Simulation summary

Task: estimate the rev-vdW-DF2 result for GeClBr [C2/m] (remark: doubtful).
Answer: hole mass (harmonic mean over directions) 1.676 m_e